a-Si₀.₁Te₀.₅S₀.₄ by r2SCAN+rVV10 (remark: a learned potential made the glass) → harmonic phonon specific heat at 500 K 0.303 J g⁻¹ K⁻¹, harmonic phonon specific heat at 600 K 0.306 J g⁻¹ K⁻¹
a-Si₀.₉₅Zr₀.₀₅O₂ by r2SCAN+rVV10 (remark: a learned potential made the glass) → harmonic phonon specific heat at 500 K 0.927 J g⁻¹ K⁻¹, harmonic phonon specific heat at 600 K 0.989 J g⁻¹ K⁻¹
amorphous Si44H35C21 at 1.864 g/cm³ by r2SCAN+rVV10 (remark: a learned potential made the glass; the alloy has partly unmixed) → harmonic phonon specific heat at 100 K 0.296 J g⁻¹ K⁻¹, harmonic phonon specific heat at 150 K 0.479 J g⁻¹ K⁻¹, harmonic phonon specific heat at 200 K 0.641 J g⁻¹ K⁻¹, harmonic phonon specific heat at 250 K 0.779 J g⁻¹ K⁻¹, harmonic phonon specific heat at 300 K 0.892 J g⁻¹ K⁻¹, harmonic phonon specific heat at 400 K 1.06 J g⁻¹ K⁻¹
Fe₅₃B₃₃Co₁₄ metallic glass by DFT-r2SCAN (remark: a learned potential made the glass) → harmonic phonon specific heat at 100 K 0.226 J g⁻¹ K⁻¹, harmonic phonon specific heat at 150 K 0.335 J g⁻¹ K⁻¹, harmonic phonon specific heat at 200 K 0.408 J g⁻¹ K⁻¹, harmonic phonon specific heat at 250 K 0.457 J g⁻¹ K⁻¹, harmonic phonon specific heat at 300 K 0.491 J g⁻¹ K⁻¹, harmonic phonon specific heat at 400 K 0.532 J g⁻¹ K⁻¹
a-Si₀.₆₂N₀.₃₂H₀.₀₆ (2.383 g/cm3) by r2SCAN+rVV10 (remark: a learned potential made the glass) → harmonic phonon specific heat at 500 K 0.934 J g⁻¹ K⁻¹, harmonic phonon specific heat at 600 K 0.983 J g⁻¹ K⁻¹
amorphous Zn66Ga34 oxide by r2SCAN+rVV10 (remark: a learned potential made the glass) → harmonic phonon specific heat at 500 K 0.572 J g⁻¹ K⁻¹, harmonic phonon specific heat at 600 K 0.589 J g⁻¹ K⁻¹
amorphous Si42Al34Sr24 oxide by r2SCAN+rVV10 (remark: a learned potential made the glass) → harmonic phonon specific heat at 100 K 0.249 J g⁻¹ K⁻¹, harmonic phonon specific heat at 150 K 0.373 J g⁻¹ K⁻¹, harmonic phonon specific heat at 200 K 0.475 J g⁻¹ K⁻¹, harmonic phonon specific heat at 250 K 0.559 J g⁻¹ K⁻¹, harmonic phonon specific heat at 300 K 0.627 J g⁻¹ K⁻¹, harmonic phonon specific heat at 400 K 0.726 J g⁻¹ K⁻¹
a-ZrO₂-SiO₂-SrO (27 mol% SiO₂ and 13 mol% SrO, balance ZrO₂) by r2SCAN+rVV10 (remark: a learned potential made the glass) → harmonic phonon specific heat at 100 K 0.199 J g⁻¹ K⁻¹, harmonic phonon specific heat at 150 K 0.305 J g⁻¹ K⁻¹, harmonic phonon specific heat at 200 K 0.387 J g⁻¹ K⁻¹, harmonic phonon specific heat at 250 K 0.450 J g⁻¹ K⁻¹, harmonic phonon specific heat at 300 K 0.497 J g⁻¹ K⁻¹, harmonic phonon specific heat at 400 K 0.561 J g⁻¹ K⁻¹
a-Ta₂O₅-Nb₂O₅-SiO₂ (24.8 mol% Nb₂O₅ and 16.5 mol% SiO₂, balance Ta₂O₅) by r2SCAN+rVV10 (remark: a learned potential made the glass) → harmonic phonon specific heat at 100 K 0.145 J g⁻¹ K⁻¹, harmonic phonon specific heat at 150 K 0.214 J g⁻¹ K⁻¹, harmonic phonon specific heat at 200 K 0.269 J g⁻¹ K⁻¹, harmonic phonon specific heat at 250 K 0.311 J g⁻¹ K⁻¹, harmonic phonon specific heat at 300 K 0.342 J g⁻¹ K⁻¹, harmonic phonon specific heat at 400 K 0.385 J g⁻¹ K⁻¹
amorphous Al85Si15 oxynitride with 50% N by r2SCAN+rVV10 (remark: a learned potential made the glass) → harmonic phonon specific heat at 500 K 1.00 J g⁻¹ K⁻¹, harmonic phonon specific heat at 600 K 1.06 J g⁻¹ K⁻¹
amorphous Ti63Al20La17 oxide by r2SCAN+rVV10 (remark: a learned potential made the glass) → harmonic phonon specific heat at 100 K 0.213 J g⁻¹ K⁻¹, harmonic phonon specific heat at 150 K 0.340 J g⁻¹ K⁻¹, harmonic phonon specific heat at 200 K 0.442 J g⁻¹ K⁻¹, harmonic phonon specific heat at 250 K 0.520 J g⁻¹ K⁻¹, harmonic phonon specific heat at 300 K 0.578 J g⁻¹ K⁻¹, harmonic phonon specific heat at 400 K 0.654 J g⁻¹ K⁻¹
amorphous Si92B8 oxynitride with 60% N by r2SCAN+rVV10 (remark: a learned potential made the glass) → harmonic phonon specific heat at 500 K 0.976 J g⁻¹ K⁻¹, harmonic phonon specific heat at 600 K 1.05 J g⁻¹ K⁻¹
a-La₂O₃-Al₂O₃-GeO₂ (32.8 mol% La₂O₃ and 31.1 mol% Al₂O₃, balance GeO₂) by r2SCAN+rVV10 (remark: a learned potential made the glass) → harmonic phonon specific heat at 500 K 0.532 J g⁻¹ K⁻¹, harmonic phonon specific heat at 600 K 0.552 J g⁻¹ K⁻¹
a-Si₀.₈₁Sr₀.₁₉OxNy (N/(N+O) = 0.56) by r2SCAN+rVV10 (remark: a learned potential made the glass) → harmonic phonon specific heat at 100 K 0.205 J g⁻¹ K⁻¹, harmonic phonon specific heat at 150 K 0.328 J g⁻¹ K⁻¹, harmonic phonon specific heat at 200 K 0.435 J g⁻¹ K⁻¹, harmonic phonon specific heat at 250 K 0.527 J g⁻¹ K⁻¹, harmonic phonon specific heat at 300 K 0.604 J g⁻¹ K⁻¹, harmonic phonon specific heat at 400 K 0.718 J g⁻¹ K⁻¹
a-Si₀.₅₉B₀.₃₂Al₀.₀₉OxNy (N/(N+O) = 0.06) by r2SCAN+rVV10 (remark: a learned potential made the glass) → harmonic phonon specific heat at 500 K 1.04 J g⁻¹ K⁻¹, harmonic phonon specific heat at 600 K 1.11 J g⁻¹ K⁻¹
amorphous Al₂O₃-doped ZrO₂ (13 mol% Al₂O₃) by r2SCAN+rVV10 (remark: a learned potential made the glass) → harmonic phonon specific heat at 100 K 0.179 J g⁻¹ K⁻¹, harmonic phonon specific heat at 150 K 0.291 J g⁻¹ K⁻¹, harmonic phonon specific heat at 200 K 0.380 J g⁻¹ K⁻¹, harmonic phonon specific heat at 250 K 0.447 J g⁻¹ K⁻¹, harmonic phonon specific heat at 300 K 0.496 J g⁻¹ K⁻¹, harmonic phonon specific heat at 400 K 0.559 J g⁻¹ K⁻¹
amorphous SiO₂/La₂O₃-doped HfO₂ (8.6 mol% SiO₂ and 7.5 mol% La₂O₃) by r2SCAN+rVV10 (remark: a learned potential made the glass) → harmonic phonon specific heat at 100 K 0.125 J g⁻¹ K⁻¹, harmonic phonon specific heat at 150 K 0.183 J g⁻¹ K⁻¹, harmonic phonon specific heat at 200 K 0.228 J g⁻¹ K⁻¹, harmonic phonon specific heat at 250 K 0.262 J g⁻¹ K⁻¹, harmonic phonon specific heat at 300 K 0.288 J g⁻¹ K⁻¹, harmonic phonon specific heat at 400 K 0.320 J g⁻¹ K⁻¹
a-B₀.₄₈N₀.₃₉C₀.₀₈H₀.₀₅ (3.013 g/cm3) by r2SCAN+rVV10 (remark: a learned potential made the glass; the glass is under strong stress) → harmonic phonon specific heat at 100 K 0.0899 J g⁻¹ K⁻¹, harmonic phonon specific heat at 150 K 0.234 J g⁻¹ K⁻¹, harmonic phonon specific heat at 200 K 0.416 J g⁻¹ K⁻¹, harmonic phonon specific heat at 250 K 0.609 J g⁻¹ K⁻¹, harmonic phonon specific heat at 300 K 0.796 J g⁻¹ K⁻¹, harmonic phonon specific heat at 400 K 1.11 J g⁻¹ K⁻¹
Ti₅₃Zr₄₇ metallic glass by DFT-r2SCAN (remark: a learned potential made the glass; some cells are partly ordered) → harmonic phonon specific heat at 100 K 0.242 J g⁻¹ K⁻¹, harmonic phonon specific heat at 150 K 0.299 J g⁻¹ K⁻¹, harmonic phonon specific heat at 200 K 0.325 J g⁻¹ K⁻¹, harmonic phonon specific heat at 250 K 0.339 J g⁻¹ K⁻¹, harmonic phonon specific heat at 300 K 0.346 J g⁻¹ K⁻¹, harmonic phonon specific heat at 400 K 0.355 J g⁻¹ K⁻¹
a-La₀.₅₄Y₀.₂₄Al₀.₂₂O₁.₅ by r2SCAN+rVV10 (remark: a learned potential made the glass) → harmonic phonon specific heat at 500 K 0.452 J g⁻¹ K⁻¹, harmonic phonon specific heat at 600 K 0.464 J g⁻¹ K⁻¹
amorphous Si58Ca16Ti15Al11 oxide by r2SCAN+rVV10 (remark: a learned potential made the glass) → harmonic phonon specific heat at 100 K 0.268 J g⁻¹ K⁻¹, harmonic phonon specific heat at 150 K 0.419 J g⁻¹ K⁻¹, harmonic phonon specific heat at 200 K 0.542 J g⁻¹ K⁻¹, harmonic phonon specific heat at 250 K 0.643 J g⁻¹ K⁻¹, harmonic phonon specific heat at 300 K 0.725 J g⁻¹ K⁻¹, harmonic phonon specific heat at 400 K 0.845 J g⁻¹ K⁻¹
amorphous In₂O₃/WO₃-doped SnO₂ (17 mol% In₂O₃ and 7 mol% WO₃) by r2SCAN+rVV10 (remark: a learned potential made the glass) → harmonic phonon specific heat at 100 K 0.156 J g⁻¹ K⁻¹, harmonic phonon specific heat at 150 K 0.230 J g⁻¹ K⁻¹, harmonic phonon specific heat at 200 K 0.288 J g⁻¹ K⁻¹, harmonic phonon specific heat at 250 K 0.331 J g⁻¹ K⁻¹, harmonic phonon specific heat at 300 K 0.363 J g⁻¹ K⁻¹, harmonic phonon specific heat at 400 K 0.404 J g⁻¹ K⁻¹
amorphous Sr37Al33Si30 oxide by r2SCAN+rVV10 (remark: a learned potential made the glass) → harmonic phonon specific heat at 500 K 0.709 J g⁻¹ K⁻¹, harmonic phonon specific heat at 600 K 0.742 J g⁻¹ K⁻¹
a-Al₂O₃-Y₂O₃-HfO₂ (37.4 mol% HfO₂ and 19.5 mol% Y₂O₃, balance Al₂O₃) by r2SCAN+rVV10 (remark: a learned potential made the glass) → harmonic phonon specific heat at 500 K 0.551 J g⁻¹ K⁻¹, harmonic phonon specific heat at 600 K 0.574 J g⁻¹ K⁻¹